First-principles data

ZrSi2 (P42/nmc), (103) surface | r2SCAN meta-GGA | workfunction: 4.8 eV; vs measured: ZrSi2 (Cmcm): work function 3.95 eV
sulvanite-type VCu₃Te₄, temperature: 300 | Boltzmann equation in r2SCAN | average κ_L at 300 K (BTE, r2SCAN): 6.44 W/m·K | lowest principal lattice thermal conductivity at 300 K from the phonon Boltzmann equation with r2SCAN force constants: 6.44 W/m·K | κ_ph anisotropy ratio (max/min, 300 K, r2SCAN-BTE): 1.00 | mean relative phonon linewidth at 300 K (BTE, r2SCAN): 0.80 % | ratio of coherence conductivity κ_c to total lattice thermal conductivity κ_L at 300 K (BTE with the r2SCAN functional): 0.79 %
SrIrO4 (Cm), (001) surface | r2SCAN meta-GGA (remark: may be polar) | surface energy per unit area: 0.4 J m⁻²
Nb₂TiO₃ (#123) | r2SCAN+U | E_form: -2.4 eV/atom
Ho₄Sb₃ (#139) | DFT (PBEsol) | density: 8.90 g/cm3 | density of states at the Fermi level: 0.57 per eV per atom
NbCs₃Te₄ (#62), temperature: 300 | r2SCAN+rVV10 | max. principal κ_L (300 K, BTE, r2SCAN): 0.19 W/m·K | average LTC at 300 K excluding isotope scattering, from r2SCAN Boltzmann transport calculations: 0.18 W/m·K | four-phonon contribution to the total scattering rate of heat-carrying phonons at 300 K (BTE, r2SCAN): 25.6 % | Λ_50 at 300 K (phonon BTE, r2SCAN): 2.5 nm | r2SCAN phonon thermal conductivity in the a direction at 300 K from Boltzmann transport theory: 0.17 W/m·K | BTE-calculated b-direction phonon thermal conductivity κ_ph at 300 K in r2SCAN: 0.19 W/m·K
BaMgBi2 (I4/mmm) | r2SCAN+rVV10 | density: 7.08 g/cm3 | E_compound − E_competing phases: -16 meV atom⁻¹ | energy of cohesion: 3.09 eV/atom | density of states at the Fermi level: 0.19 per eV per atom
CuRbO (#167) | r2SCAN+U | E_form: -1.0 eV/atom